DFT results

otherwise clean Si(001)-2×1, with its top two layers of Ge, reaction Cl* + H* → HCl(g) (recombinative desorption) at the two atoms of one dimer (Ge-Cl and Ge-H), slab model with a 2.36 nm² lateral cell; transition-state theory on HSE06-D3(BJ)//r2SCAN+rVV10 (remark: r2SCAN+rVV10 missed its lab check on barriers; the products lie above the transition state); log k (base 10, s⁻¹), 400 °C 1.1; log k (base 10, s⁻¹), 600 °C 3.9; log k (base 10, s⁻¹), 800 °C 5.7; log k (base 10, s⁻¹), 1000 °C 6.9
a free-standing (001) film of 8 cation layers cut from monoclinic (P21/c) ZrO2, bare; HSE06 on r2SCAN+rVV10 geometries (remark: not checked against measurements; the k-mesh can miss a band edge); ionisation energy (mean of both faces) 8.03 eV; mean electron affinity of the two faces 3.00 eV; theoretical band gap (counting any surface states) 5.03 eV
reaction AlCl* → Al* + Cl* on Al/Ni-terminated NiAl(110) precovered with 10.7 O per nm², slab area 0.94 × 10⁻¹⁴ cm² per cell; harmonic transition-state theory on r2SCAN+rVV10//rev-vdW-DF2 (remark: the same calculation in rev-vdW-DF2 missed its lab check on clean surfaces' barriers; the surface itself rearranges; any barrier to entering the layer is left out; only an estimate, as no saddle converged); log10 of the probability of reaction per impinging gas molecule at 300 °C, provided the layer does not block it 0.0
the aqueous half-reaction [RuF3(H2O)3] + e⁻ ⇌ [RuF3(H2O)3]⁻; r2SCAN-D4/SMD//B3LYP-D4 with no outer waters and a literature proton hydration energy (remark: the same calculation in ωB97M-V/SMD missed its lab check; the method's mean absolute error on like measurements is 0.26 V); standard redox potential (vs. SHE) -1.23 V
reaction SiBr* → Br* + Si* on Si-terminated HfSi(210) (axes b < c < a); optB88-vdW//rev-vdW-DF2 (remark: not checked against measurements); ΔEr (each adsorbed species calculated separately) -0.40 eV
clean W(110), surface W atom (bonded to 10 W, and to C of the adsorbate; level with the adsorbate-free surface's top heavy atom) beside reacted SiMe3(NHSiMe3) (split into C5H16NSi2 (on W) and CH3 (on W)), 0.88 nm⁻² coverage; RPBE ΔSCF on r2SCAN+rVV10 geometries (remark: its lab check passed, but had no case like this; other products may be lower); W 4f7/2 core-level binding energy (CLBE, Fermi-level reference, aligned to one measured peak) 31.17 eV; ΔEB(W 4f7/2) relative to the substrate line -0.22 eV
reaction AlH(N(CH3)2)2* → Al(N(CH3)2)2* + H* on Al/Sc-terminated Al3Sc(111); harmonic transition-state theory on r2SCAN+rVV10//rev-vdW-DF2 (remark: the same calculation in rev-vdW-DF2 missed its lab check on barriers); log10 k_fwd (s⁻¹) at 200 °C 10.9; log10 k_fwd (s⁻¹) at 300 °C 11.4; log10 k_fwd (s⁻¹) at 400 °C 11.7; log10 of the reverse reaction rate per site in s⁻¹ at unit coverages and 300 °C 9.0; log10 of the reaction probability per gas-surface collision at 300 °C 0.0
CsCl-type AgMg, monocrystalline with (110) top facet, current flow in the plane of that facet and normal to [001], zero surface specularity; r2SCAN + a Boltzmann size-effect model (remark: not checked against measurements; its bulk resistivity comes from a calculation that missed its lab check); line resistivity at 295 K (5 nm CD, aspect ratio 1) 25.3 μΩ cm; line resistivity at 295 K (10 nm CD, aspect ratio 1) 14.3 μΩ cm; line resistivity at 295 K (20 nm CD, aspect ratio 1) 8.73 μΩ cm
process ZrHF₃(g) + e⁻ → ZrF₃(g) + H⁺(g) + 2e⁻; ωB97M-V//ωB97X-D3(BJ) (remark: not checked against measurements); Eth (thermochemical, 0 K) 16.61 eV
ferroelectric LiNbO₃ (R3c), substitutional tungsten on the niobium site; DD-RSH-CAM (remark: the carriers may be the host's own; a charge may not be stable); minimum stable charge state -2 e
the reaction Si(CH3)3(OC(CH3)(CHC(CH3)(O)))* → Si(CH3)2(OC(CH3)(CHC(CH3)(O)))* + CH3* on Mo(110); optB88-vdW//rev-vdW-DF2 (remark: not checked against measurements); ΔEr (each adsorbed species calculated separately) -0.54 eV
an isolated pair of neutral O and P atoms, lowest electronic state found, head-on collision, by centre-of-mass energy; scalar-relativistic LDA (remark: not checked against measurements); minimum internuclear distance at a collision energy of 1000 eV 0.3235 Å; minimum internuclear distance at a collision energy of 3000 eV 0.1936 Å